DFT results

InAl5N4P2 (R3) by DFT-PBEsol -> lowest optical phonon at the zone centre (negative if imaginary) 119.9 cm⁻¹
BeZnGe2N4 (I-4) by DFT-PBEsol -> lowest optical phonon at the zone centre (negative if imaginary) 196.9 cm⁻¹, mean lattice thermal conductivity at 300 K 50.03 W/(m K), lattice thermal conductivity across the c axis at 300 K 47.31 W/(m K), lattice thermal conductivity along the c axis at 300 K 55.49 W/(m K), mean lattice thermal conductivity at 300 K with a single isotope of each element 59.25 W/(m K)
YLuTa2O8 (C2) by DFT-r2SCAN -> lowest optical phonon at the zone centre (negative if imaginary) 107.6 cm⁻¹, mean electronic relative permittivity 4.346, long-wavelength refractive index (mean over directions) 2.085
C2HgN2 (I-42d), at 0.5 GPa by rVV10 -> lowest optical phonon at the zone centre (negative if imaginary) 41.17 cm⁻¹
AgBO2 (C2/c) by rev-vdW-DF2 -> lowest optical phonon at the zone centre (negative if imaginary) 93.93 cm⁻¹, mean lattice thermal conductivity at 300 K 17.56 W/(m K), mean lattice thermal conductivity at 300 K with a single isotope of each element 17.83 W/(m K)
La6P2Se3S (C2) by PET-OMat-S (machine-learned potential) -> lowest optical phonon at the zone centre (negative if imaginary) 76.35 cm⁻¹
SrCuFeB2 (I-4m2) by DFT-PBEsol -> lowest optical phonon at the zone centre (negative if imaginary) 120.8 cm⁻¹
ordered AlTe0.5S0.5 (R3m) by DFT-PBEsol -> lowest optical phonon at the zone centre (negative if imaginary) 109.4 cm⁻¹